Calculated properties

InGa3N3As (Cm) by r2SCAN meta-GGA -> density of states within about 0.2 eV of the Fermi level 0.063 states/eV per atom
Ru3Pt (Pm-3m) by r2SCAN meta-GGA -> density of states within about 0.2 eV of the Fermi level 0.943 states/eV per atom, mean Fermi velocity 6.405 10⁵ m/s
Zr2VRu3Si3 (Amm2), ε_[001] = +3%, uniaxial by GGA-PBEsol -> density of states within about 0.2 eV of the Fermi level 0.710 states/eV per atom, energy relative to the unstrained cell 9.705 meV/atom, uniaxial stress, positive in tension 6.608 GPa
HfNbP2 (P-6m2), ε_[1-100] = +1.5%, uniaxial by GGA-PBEsol -> density of states within about 0.2 eV of the Fermi level 0.425 states/eV per atom, energy relative to the unstrained cell 1.993 meV/atom, uniaxial stress, positive in tension 2.589 GPa
WReS3Te (P3m1) by DFT-LDA -> density of states within about 0.2 eV of the Fermi level 0.477 states/eV per atom, largest spin moment on one atom 0.000 μB
TaMoS4 (P-6m2), -2.4% biaxial strain in the (0001) plane by PBE+D3(BJ) -> density of states within about 0.2 eV of the Fermi level 0.388 states/eV per atom, energy relative to the unstrained cell 19.00 meV/atom, mean in-plane stress, positive in tension -7.079 GPa
Co3PtSi4 (R3) by WC -> density of states within about 0.2 eV of the Fermi level 0.440 states/eV per atom
Y6AuCd (Pm-3), under 6 GPa pressure by LDA (VWN) -> density of states within about 0.2 eV of the Fermi level 1.505 states/eV per atom
ordered Hf0.5Ti0.5W2 (F-43m), under +4.5% shear between [001] and [110] by GGA-PBE -> density of states within about 0.2 eV of the Fermi level 0.432 states/eV per atom, energy relative to the unstrained cell 11.71 meV/atom, shear stress 4.689 GPa
HfSiC2 (Pmm2) by GGA-PBEsol -> density of states within about 0.2 eV of the Fermi level 0.370 states/eV per atom, mean Fermi velocity 5.953 10⁵ m/s
HfNiSi2 (Pmn21), +0.5% biaxial strain in the (001) plane by GGA-PBEsol -> density of states within about 0.2 eV of the Fermi level 0.295 states/eV per atom, energy relative to the unstrained cell 0.665 meV/atom, mean in-plane stress, positive in tension 1.553 GPa
Bi3Sb2Te5 (R-3m), under 6 GPa pressure by r2SCAN meta-GGA -> density of states within about 0.2 eV of the Fermi level 0.503 states/eV per atom
ordered Zr1.5Ti1.5Hg (R32), +2% (10-10) biaxial strain, out-of-plane dimension fixed by DFT-LDA -> density of states within about 0.2 eV of the Fermi level 0.768 states/eV per atom, energy relative to the unstrained cell 12.89 meV/atom, mean in-plane stress, positive in tension 5.502 GPa
ordered Hg0.5Zn0.5Al3 (P4/mmm), (110) biaxial strain, ε = -1.2% by GGA-PBEsol -> density of states within about 0.2 eV of the Fermi level 0.365 states/eV per atom, mean in-plane stress, positive in tension -1.803 GPa
sudburyite (palladium antimonide) by GGA-PBE -> density of states within about 0.2 eV of the Fermi level 0.475 states/eV per atom, mean Fermi velocity 7.589 10⁵ m/s, Drude plasma energy (mean over directions) 6.656 eV, Drude plasma energy (in the basal plane) 6.750 eV, Drude plasma energy (along c) 6.465 eV, resistivity times mean free path, ρλ (mean over directions) 10.29 10⁻¹⁶ Ω m²
Ni3Pd (Fm-3m), at 5 GPa by GGA-PBEsol -> density of states within about 0.2 eV of the Fermi level 1.597 states/eV per atom, mean Fermi velocity 2.430 10⁵ m/s, spin polarisation near the Fermi level -50.90 %, largest spin moment on one atom 0.602 μB